Computed values

Q: What does BEEF-vdW give for ordered Ta$_{1.75}$Nb$_{0.25}$Mo (I4/mmm)?
A: The formation energy is -0.12 eV atom⁻¹.

Task: estimate the r2SCAN meta-GGA result for Ti$_3$S (Cmcm).
Answer: lowest q = 0 optical phonon frequency ν$_{opt}$ (minus sign if imaginary) 144.1 cm⁻¹

Task: estimate the vdW-DF3-opt2 result for MgPbSe$_2$ (P$\bar{3}$m1).
Answer: CBM effective mass 0.27 m₀

Q: What does SG4 give for IrZn$_2$ (P$\bar{6}$2m)?
A: The V/N is 14.0 Å³ per atom.

Task: estimate the r2SCAN meta-GGA result for Ba$_3$MgZn$_2$Cu$_6$ (C2/m).
Answer: formation energy -0.09 eV atom⁻¹

Q: What does DFT (PBEsol) give for CaSnTe$_2$ (P4/mmm)?
A: The formation energy is -0.97 eV atom⁻¹.

Q: What does PET-OMat-S (machine-learned potential) give for Yb$_4$AgPt$_3$Sb$_4$ (P$\bar{4}$3m)?
A: The formation energy is -1.02 eV atom⁻¹.

Task: estimate the MS0 result for InAlBSb$_3$ (P3m1).
Answer: DOS near E$_F$ (about ±0.2 eV) 0.074 states/eV per atom

Q: What does DFT (PBEsol) give for Sc3Pb2 (R-3m)?
A: The single-crystal elastic constant C33 is 92.44 GPa, the single-crystal elastic constant C44 is 33.69 GPa, the ν (Hill average) is 0.294, the polycrystalline longitudinal elastic wave velocity v$_l$ is 3.567 km s⁻¹, the polycrystalline transverse sound velocity is 1.926 km s⁻¹ and the θ$_D$^el is 216.4 K.

Q: What does DFT (PBEsol) give for MgZn$_4$SeTe$_4$ (R3m) (at 2 GPa) (remark: doubtful)?
A: The one-third of the trace of the high-frequency dielectric tensor is 8.081 and the long-wavelength refractive index n$_∞$ averaged over polarisation directions is 2.843.

Q: What does r2SCAN meta-GGA give for BaRh$_2$As (R$\bar{3}$m)?
A: The formation energy is -0.65 eV atom⁻¹.

In the lab, O2 (solid) at ambient pressure shows a density of 1.542 g/cm³ (4.2 K).
Task: estimate the r2SCAN+D3(BJ) result for O (Cmcm) (at 6 GPa).
Answer: a-axis lattice constant 6.916 Å, b-axis lattice constant 3.761 Å, lattice parameter c 2.936 Å and theoretical density 2.783 g/cm3

Task: estimate the MS-B86bl result for LaNb$_2$Ru$_3$ (P4/mmm).
Answer: DOS near E$_F$ (about ±0.2 eV) 0.650 states/eV per atom

Q: What does PET-MAD-S 1.6 (machine-learned potential) give for MgHg$_4$Se$_3$Te$_2$ (R3m)?
A: The bulk elastic modulus is 42 GPa.

Q: What does vdW-DF2 give for Ga2SeS (P3m1)?
A: The lowest q = 0 optical phonon frequency ν$_{opt}$ (minus sign if imaginary) is 19.65 cm⁻¹.

Q: What does r2SCAN meta-GGA give for Au$_4$AgIn (C2/m) (+1.6% uniaxial strain along [001], other dimensions held)?
A: The lowest q = 0 optical phonon frequency ν$_{opt}$ (minus sign if imaginary) is 36.48 cm⁻¹.